Computed values

According to HSE06, Si_P in Rb2Mg3GeP4 (C222) (substitution level 1/16) has a computed widest DOS gap near the Fermi level EF of 0.898 eV, a computed HOMO-LUMO gap of 0.898 eV, a net spin magnetisation per cell of 1 Bohr magnetons and a largest local spin magnetic moment μ_spin of 0.296 Bohr magnetons. According to SevenNet-l3i5 (machine-learned potential), Cs_Na in double perovskite NaMgLaTeO6 (substitution level 1/4) has a substitution energy of 1.16 eV. According to PBEsol, a neutral Sn vacancy (site 1 of 2) in CrSn4Se8 (R-3m) (26-atom cell) has a mean outward NN displacement Δr around the defect of -0.014 Å and a max. displacement of host atoms of 0.131 Å. According to HSE06, the PtSeTe(0 1 0) surface (C2/m) (t_film = 6.0 Å) has a computed bandgap of 0.00 eV. According to LDA, Pd5Ag4 (I4/mmm) has a computed bandgap of 0.00 eV. According to optB86b-vdW, Y6LaSbO12 (R-3) has a computed bandgap of 2.51 eV. At the HSE03 level, the (11-20) surface plane of HfZr2NbN4 (hafnium zirconium niobium nitride) (R3m) (t_film = 6.4 Å) shows a work function φ of 2.93 eV. At the r2SCAN level, the Y-Zn-Al compound Y6Zn5Al (Cmmm) shows an atomic volume of 22.8 Å3/atom. At the HSE06 level, Va_S× in Mn2SCl2 (C2/m) (30-atom cell, chemical potentials of the pure elements) (remark: doubtful: it includes the strain energy of another functional's geometry) shows an E_f of 4.05 eV. According to PBEsol, the (1 0 0) surface plane of Sc3BiTe2 (scandium bismuth telluride) (I4/mmm) (t_film = 8.3 Å) has a work function φ of 3.67 eV. At the HISS level, Ge_Si (site 1 of 2) in y-Y2Si2O7 (substitution level 1/8) shows a computed widest DOS gap near the Fermi level EF of 7.708 eV and a computed HOMO-LUMO gap of 7.708 eV. According to LDA, Al_Zn (site 5 of 7) in ordered Cd0.125Zn0.875Te (P3m1) (substitution level 1/21) (remark: doubtful: it includes the strain energy of another functional's geometry) has a substitution energy of 1.13 eV. At the r²SCAN-L level, Va_S× in ordered In0.5Ga0.5S (I4/mcm) (32-atom cell, chemical potentials of the pure elements) (remark: doubtful: it includes the strain energy of another functional's geometry) shows an E_f of 2.35 eV. At the PBEsol level, In_Si in Na4MgSi2Se6 (C2) (substitution level 1/4) shows a substitution energy of 1.38 eV. According to PBEsol, the (1 1 0) surface plane of Y-Sc-Ag-Cu compound YScAgCu (F-43m) (t_film = 4.8 Å) has a density of states N(E) averaged over approximately EF ± 0.2 eV of 1.071 states/eV per atom. According to HISS, the (110) surface of CdHgS2 (I-42d) (8.3 Å film) has a computed direct band gap of 2.428 eV. At the PBEsol level, ZnO (zinc oxide) (F-43m) shows a computed widest DOS gap near the Fermi level EF of 0.578 eV and a computed HOMO-LUMO gap of 0.578 eV. In experiments on it, the band gap is 3.27 eV (zinc blende). According to optB88-vdW, Mn substituting for Zn (site 3 of 4) in MgZn2O3 (Amm2) (1 in 8) has a net spin magnetisation per cell of 4.938 Bohr magnetons and a largest local spin magnetic moment μ_spin of 4.355 Bohr magnetons. At the PBEsol level, the anti-ThCr2Si2-type Gd2BiO2(1 0 0) surface (t_film = 7.7 Å) shows an average distance from each atom to its closest neighbor of 2.365 Å, an extent of the slab's atomic coordinates along the surface normal of 5.899 Å and a minimum interatomic distance of 2.125 Å. According to WC, the BaTeS3(0 0 1) surface (Pnma) (t_film = 22.0 Å) has an ionization energy of 4.61 eV. According to r²SCAN+SOC, Bi_Sn (site 2 of 2) in TaSn4Se10 (tantalum tin selenide) (P-3m1) (substitution level 1/12) has a density of states N(E) averaged over approximately EF ± 0.4 eV of 0.218 states/eV per atom. According to r2SCAN, a neutral Mo vacancy (site 3 of 3) in TiMo7 (R-3m) (32-atom cell) has a density of states N(E) averaged over approximately EF ± 0.4 eV of 0.651 states/eV per atom. At the HSE06 level, a (001)-cut slab of CaO2 (calcium oxide) (with a thickness of about 14 Å) shows an ionization energy of 4.94 eV. According to r2SCAN, LaPtGe3 (lanthanum platinum germanide) (Fmm2) has a density of states N(E) averaged over approximately EF ± 0.4 eV of 0.256 states/eV per atom.